- AgTlSTe (P1, #1): PET-OMat-S (machine-learned potential) Voigt–Reuss–Hill shear modulus 12.73 GPa, E_VRH 34.29 GPa, Hill-averaged Poisson ratio 0.346, longitudinal acoustic velocity (polycrystalline average) 2.930 km/s, transverse elastic wave velocity in the polycrystal 1.421 km/s, Debye temperature from elastic constants 151.2 K
- Ti₃Ta₂NbC₆ (P3m1, #156), (0001) plane strained biaxially by +0.8%: DFT (PBEsol) a-axis length 3.122 angstrom, c-axis length 15.05 angstrom, density 8.765 g/cm^3, average nearest-neighbor distance 2.189 angstrom, smallest first-neighbour distance of niobium 2.209 angstrom, largest Nb–ligand distance in the first coordination shell 2.213 angstrom
- Ti4Al2CN (P-3m1), on the lattice of Zr4Al2CN: DFT (PBE) electronic DOS in a window of about ±0.2 eV centered on the Fermi energy 0.481 states/eV per atom
- HfO2 (P42/nmc), -1.5% uniaxial strain along [100]: DFT (PBE) c-axis length 5.273 angstrom, density 10.26 g/cm^3, average nearest-neighbor distance 2.063 angstrom, smallest first-neighbour distance of hafnium 2.055 angstrom, largest Hf–ligand distance in the first coordination shell 2.078 angstrom, mean transverse strain ε_trans 0.563 %; vs experimental value: unstrained HfO2 (phase not stated): density = 10.2 g/cm³
- CaSO₄ (F4̄3m, #216), +2% strain along the [111] axis, no transverse cell relaxation: r2SCAN meta-GGA total energy per atom referenced to zero strain 1.913 meV atom⁻¹, uniaxial stress (+ tensile, − compressive) 1.205 GPa
- Ge₅S₂Se₃ (Immm, #71): DFT (PBE) V/N 22 Å³ per atom
- WReS4, sheet: DFT (PBEsol) work function 4.3 eV
- GeSi₇ (Pm, #6): r2SCAN meta-GGA mean distance between the germanium site and the 4 closest atoms 2.392 angstrom